First-principles data

DFT-PBE predicts that Co-site Ru (6-fold site) in cubic Co$_7$Ge$_6$Ti$_4$ in Im$\bar{3}$m (14.3% Ru doping) (remark: doubtful: the average over energy may be far from the value at the Fermi level itself, and can even change the other way) has a mean density of states in a window of roughly ±0.4 eV centred on E$_F$ of 0.588 states/eV per atom.

DFT (LDA) predicts that tetragonal CoFe$_4$Ni$_2$Pt in P4/mmm has a mean density of states in a window of roughly ±0.4 eV centred on E$_F$ of 1.115 states/eV per atom, a spin polarisation near the Fermi level of -6.05 % and a highest spin magnetic moment among all atomic sites of 2.394 μB.

DFT-PBEsol gives trigonal ordered Sc$_{0.75}$Ga$_{0.5}$Al$_{0.75}$BN$_3$ in P3 a calculated electronic band gap of 1.84 eV.

EAM (force field) gives the (10$\bar{1}$0) facet of rhombohedral AgAu in R$\bar{3}$m (5.9-Å-thick slab) a γ$_{surf}$ of 1.09 J/m².

DFT (LDA) gives B3 AlAs (remark: doubtful: it includes the strain energy of another functional's geometry) a formation enthalpy of -0.46 eV atom⁻¹. Measurements on it find a formation enthalpy of -28 kcal/mol.

PBE+D3(BJ) predicts that a sheet of HfTaSn2S8 in P2/m (2 layers) has an energy of cleavage of 0.38 J/m².

PET-MAD-S 1.6 (machine-learned potential) predicts that Hf2SiGeTe8 in Cm (remark: doubtful: it includes the strain energy of another functional's geometry) has a mixing energy relative to HfGeTe$_4$ and HfSiTe$_4$ in the Cmc21 structure of 1.003 meV per atom.

DFT (r2SCAN) gives a neutral vacant Hf site (site 2 of 2) in orthorhombic ordered Hf$_{0.75}$Zr$_{0.25}$O$_2$ in Pmm2 (24-atom cell, chemical potentials of the pure elements) a formation energy E$_f$ of 17.09 eV.

DFT-PBE predicts that the (100) facet of orthorhombic Ni$_3$Ta (4.2-Å-thick slab) has a calculated electronic band gap of 0.00 eV.

SCAN predicts that the (010) facet of orthorhombic B$_4$Fe in Pnnm (10.5-Å-thick slab) (remark: doubtful: it includes the strain energy of another functional's geometry) has a γ$_{surf}$ of 3.81 J/m².

rev-vdW-DF2 gives a neutral Se vacancy defect (Vac_{Se}) (next to 1 Mo and 2 W) in WMo₂ReSe₈ in Pmm2 (24-atom cell, from the pure elements) (remark: doubtful: it includes the strain energy of another functional's geometry) a formation energy E$_f$ of 2.86 eV.

DFT (LDA) predicts that the (110) facet of stishovite (O$_2$Si) in P4$_2$/mnm (8.9-Å-thick slab) has a VBM depth below vacuum of 8.03 eV. Experimentally, O2Si (amorphous) has an ionisation energy of 9.4 eV.

DFT-PBE predicts that a sheet of Pb2Sn2I7Br (remark: doubtful) has an E$_{vac}$ − E$_{CBM}$ of 4.04 eV.

DFT-PBE gives Cd-site Cu in cubic CdSe in F$\bar{4}$3m (site fraction 1/16) (remark: doubtful) a net spin magnetisation per cell of 0.994 μB.

DFT (LDA) gives the (001) surface of Ni in Fm-3m (5.3 Å film) an electron work function of 4.98 eV. Experiment gives the (001) surface of Ni (Fm-3m) a work function of 5.22 eV ((001) face).

DFT-PBE predicts that a nanosheet of 2H-S$_2$Ta (2L) has a mean density of states in a window of roughly ±0.2 eV centred on E$_F$ of 0.737 states/eV per atom.

DFT-PBEsol predicts that the (100) facet of orthorhombic AsGaNi$_2$ in Pmn2$_1$ (6.9-Å-thick slab) has an electron work function of 4.73 eV.

SCAN predicts that the (100) facet of tetragonal Bi$_2$O$_2$S in I4/mmm (7.6-Å-thick slab) has a VBM depth below vacuum of 5.16 eV.

DFT (r2SCAN) gives the (010) facet of monoclinic LiNa$_2$O$_6$Rh$_3$ in C2/m (9.4-Å-thick slab) a γ$_{surf}$ of 2.01 J/m².

PBE+D4 predicts that the (111) facet of cubic Ag$_2$O (5.4-Å-thick slab) (remark: doubtful: it includes the strain energy of another functional's geometry) has a γ$_{surf}$ of 0.74 J/m².

PBE+D3 gives cubic CdLi$_3$ in Fm$\bar{3}$m a mean density of states in a window of roughly ±0.2 eV centred on E$_F$ of 0.431 states/eV per atom and an average band velocity magnitude at E$_F$ of 8.094 10⁵ m/s.

PBE+D3(BJ) predicts that the (010) facet of monoclinic ordered Sb$_2$Se$_{0.5}$Te$_{2.5}$ in Cm (6.3-Å-thick slab) (remark: doubtful: it includes the strain energy of another functional's geometry) has a γ$_{surf}$ of 0.59 J/m².

DFT (r2SCAN) predicts that Al substituting for Co in FeCoNi in I4mm (1 in 9) has a mean density of states in a window of roughly ±0.4 eV centred on E$_F$ of 0.721 states/eV per atom, a spin polarisation near the Fermi level of -61.63 %, a net spin magnetisation per cell of 44.77 μB and a highest spin magnetic moment among all atomic sites of 2.860 μB.

DFT-PBEsol predicts that the (100) surface of MgGeO3 in C2/m (5.3 Å film) has a γ$_{surf}$ of 0.89 J/m².

WC gives a neutral vacant O site (site 3 of 4) in trigonal ordered Mg$_{1.5}$Zn$_{0.5}$Si$_{0.5}$Ge$_{0.5}$O$_4$ in P3m1 (28-atom simulation cell) a calculated largest energy gap near the Fermi level of 2.368 eV and a calculated E$_{gap}$ (HOMO-LUMO) of 2.368 eV.

DFT-PBEsol gives monoclinic B$_3$C$_2$Hf$_2$Nb$_4$ in C2 an average volume per atom of 13.0 Å^3/atom.

HSE03 gives a nanosheet of GaTe a VBM depth below vacuum of 5.62 eV.

PBE+D3(BJ) gives a nanosheet of monoclinic S$_4$SnV in P2/m (2L) a highest spin magnetic moment among all atomic sites of 0.830 μB.

rev-vdW-DF2 predicts that a nanosheet of rhombohedral graphite (C) (4L) has an energy of cleavage of 0.39 J/m².

DFT-PBEsol gives a neutral Se antisite on the Pb site (site 1 of 3) in monoclinic ordered PbSe$_{0.8}$Te$_{0.2}$ in C2/m (30-atom simulation cell) a calculated E$_{gap}$ (HOMO-LUMO) of 0.126 eV.

DFT-PBE gives tetragonal Br$_2$MgNa$_4$Te$_2$ in I4/mmm an average volume per atom of 28.1 Å^3/atom.

HSE06@PBE gives a neutral W antisite on the Mo site (site 1 of 2) in hexagonal ordered W$_{0.25}$Mo$_{0.75}$S$_2$ in P$\bar{6}$m2 (48-atom simulation cell) a calculated largest energy gap near the Fermi level of 1.406 eV and a calculated E$_{gap}$ (HOMO-LUMO) of 1.406 eV.